bare Mo(110), one impact of a neutral 75 eV Ar atom, incident along the normal, on a line that passes 0.87 Å from Mo at the top and 0.84 Å from Mo 2.1 Å below the top, slab at 0 K, depths below the host's highest atom, negative above it / r2SCAN molecular dynamics (remark: one trajectory, not a mean) / depth of the projectile (at 0.7 fs) -4.12 Å / depth of the projectile (at 4.1 fs) -3.47 Å / depth of the projectile (at 7.5 fs) -2.82 Å / depth of the projectile (at 10.9 fs) -2.17 Å / depth of the projectile (at 14.4 fs) -1.52 Å / depth of the projectile (at 18.4 fs) -0.90 Å
Mn-substituted Si site at the tetragonal MoSi2(110)–β-Si3N4(0001) coincidence-lattice interface, most stable site, solute coverage 1 atom per 0.53 nm², 3:1 coincidence cell, 29.9° rotation, Si3N4 strained 3.1% and 2.8% / r2SCAN (remark: an idealized interface, with no sites tried inside the Si3N4) / shortest Mn-N distance from the solute 2.01 Å / shortest Mn-Si distance from the solute 2.56 Å / shortest Mn-Mo distance from the solute 2.60 Å / Bader charge of the Mn solute 0.62 e / Hirshfeld magnetic moment of the Mn solute 2.77 μB / Voronoi volume of the Mn solute 13.3 Å³
non-crystalline Ga-Zn oxide of metal composition Ga:Zn = 1:2, O atom (bonded to 1 Ga and 3 Zn; 2.95 Å from the defect) at an O vacancy holding one H (charge +1; as H on metal; the missing O was bonded to 1 Ga and 2 Zn; nearest metals Ga at 1.7 Å, Zn at 1.9 Å, Zn at 3.3 Å, Zn at 3.3 Å and Ga at 3.3 Å) / r2SCAN (remark: not checked against measurements; a learned potential made the glass; without the cell's charged background, about 0.2 eV higher per unit of positive charge; with the core hole its sign may differ) / initial-state O 1s binding-energy shift (relative to its element's mean in the defect-free film) 0.55 eV / initial-state O 1s binding-energy shift (relative to the same atom without the defect) 0.15 eV
reaction Cu(hfac)(cod)(g) + 5/2 H2(g) + 4 O2(g) → Cu(s) + cod(g) + 5 CO2(g) + 6 HF(g), cod: 1,5-cyclooctadiene, hfac: hexafluoroacetylacetonate / rev-vdW-DF2 (remark: this method missed its lab check, putting depositions too far uphill) / electronic reaction energy -19.25 eV / reaction free energy with each gas at 1 bar (200 °C) -22.32 eV / reaction free energy with each gas at 1 bar (300 °C) -23.01 eV / reaction free energy with each gas at 1 bar (400 °C) -23.70 eV
amorphous In-Ga-Zn-O (In:Ga:Zn = 1:3:6), O atom (bonded to 3 Zn; 3.63 Å from the defect) at an O vacancy (charge +2; the missing O was bonded to 2 Ga and 1 Zn; nearest metals Ga at 1.6 Å, Ga at 2.0 Å, Zn at 2.4 Å, Ga at 3.3 Å and Zn at 3.3 Å) / r2SCAN (remark: not checked against measurements; a learned potential made the glass; includes a lasting rearrangement of the glass; without the cell's charged background, about 0.2 eV higher per unit of positive charge; with the core hole its sign may differ) / initial-state O 1s binding-energy shift (relative to its element's mean in the defect-free film) -0.46 eV / initial-state O 1s binding-energy shift (relative to the same atom without the defect) 0.19 eV
non-crystalline In-Ga oxide of metal composition In:Ga = 1:5, O atom (bonded to 2 Ga; 3.16 Å from the defect) at interstitial H (charge +1; as a hydroxyl; nearest metals Ga at 2.4 Å, Ga at 2.5 Å, Ga at 2.6 Å, Ga at 2.8 Å and Ga at 3.1 Å) / LAK on r2SCAN geometries (remark: such values missed their lab check; a learned potential made the glass; includes a lasting rearrangement of the glass; the sign means little, as η is near 1) / quadrupole coupling C_Q of ¹⁷O -4.99 MHz
amorphous In-Ga-Zn-O (In:Ga:Zn = 5:1:3), In atom (neighbours O at 2.07, 2.13, 2.14, 2.16 and 2.26 Å; nearest metal Zn at 3.09 Å; 3.61 Å from the defect) at interstitial H (charge +1; as a hydroxyl; nearest metals In at 2.5 Å, In at 2.6 Å, Zn at 2.6 Å, In at 2.7 Å and Zn at 2.7 Å) / r2SCAN ΔSCF (remark: not checked against measurements; a learned potential made the glass; without the cell's charged background, about 0.2 eV higher per unit of positive charge) / core-level In 3d binding-energy shift (relative to its element's mean in the defect-free film) 0.21 eV
m-hafnium dioxide, Nb(Hf)-Sr(Hf) pair, charge -2, spin 1/2, about C1 symmetry, nucleus: Hf with 7 O at 2.07 to 2.26 Å, 3.43 Å from the atom with the most spin / PBEsol on HSE06 geometries / net spin on the atom (in its Voronoi cell) 0.013 electrons
interstitial Li in amorphous Ta4N, geometry-optimized from the largest cavities, site average / RPBE on r2SCAN geometries (remark: the same calculation in r2SCAN missed its lab check; a learned potential made the glass; other atoms move most in some hops; single hops understate the barrier to diffusion) / barrier of the easiest single hop 1.77 eV / solution energy at the easiest hop's saddle (against bulk Li) 2.15 eV
interstitial Au in amorphous Ti38B25N37, geometry-optimized from the largest cavities, site average / r2SCAN (remark: not checked against measurements; a learned potential made the glass) / solution energy (against bulk Au) 1.98 eV
galena (lead sulphide) [#225], As(i) defect, each chemical potential set to the energy per atom of the pure element / HSE06 (remark: a lower state may be missing; not checked against measurements) / formation energy with Fermi level in mid gap 2.81 eV / most stable charge with Fermi level in mid gap 1 e / formation energy with Fermi level at valence band top (charge +1) 2.41 eV / formation energy with Fermi level at valence band top (charge -1) 3.31 eV
fluorinated monoclinic ZrO2(-111) surface at a F coverage of 18.0 nm⁻², ligand transfer F* + TiCl4 → Cl* + TiFCl3, which hands Cl to a top Zr atom (originally bonded to 5 F and 3 O; already with 2 Cl in place of as many F), surface unit cell of 1.33 nm² / HSE06-D3(BJ)//r2SCAN+rVV10 (remark: r2SCAN+rVV10 missed its lab check on barriers; a lower path may exist; other bonds change too; the ligand ends on another atom; the products lie above the transition state; the saddle covers only part of the step; the starting surface has a lower form; the surface is metastable, as it has a lower form) / overall barrier (largest rise from any state to a later one, desorption included) 1.47 eV